{"formula": "Br6KNa2Y", "sg": "R3", "xc": "r²SCAN+rVV10", "electron effective mass [electron masses]": 10.00}
{"formula": "Rb2Ba(SeO3)2", "sg": "R-3m", "xc": "r²SCAN+rVV10", "electron mass (in the ab plane) [m_e]": 2.4, "electron mass (along c) [m_e]": 1.3}
{"formula": "half-Heusler LuPtSb", "sg": "F-43m", "xc": "DFT-r2SCAN", "volume [Å³ per atom]": 22.8}
{"formula": "Ce2InNi2", "sg": "P4/mbm", "xc": "DFT-r2SCAN", "mean interband ε2 from 800 to 2500 nm": 40}
{"formula": "CrF6Sr", "sg": "R-3", "xc": "r²SCAN+U", "electron density of states mass [m_e]": 4.7, "effective density of conduction states at 300 K [per cm³]": 2.5e+20, "distance to the next conduction band of its spin [eV]": 2.87, "distance to the conduction bottom of the other spin [eV]": 1.53, "hole mass [m_e]": 12, "hole density of states mass [m_e]": 12}
{"formula": "Cu2GaSc2", "sg": "P4/mbm", "xc": "DFT-r2SCAN", "bulk modulus [GPa]": 98}
{"formula": "C14H12BrClOS", "sg": "P1", "xc": "r²SCAN+rVV10", "gap slope with pressure [meV/GPa]": -20.3, "computed gap slope with log volume [eV]": 0.22, "computed least direct gap slope with log volume [eV]": -0.17, "hydrostatic bulk modulus [GPa]": 10.9}
{"formula": "GeK4O4", "sg": "P-1", "xc": "DFT-r2SCAN", "electron mass (at 20° from [1−10]) [m_e]": 0.46, "electron mass (at 17° from the normal to the ab plane) [m_e]": 0.47, "electron mass (at 13° from [110]) [m_e]": 0.48}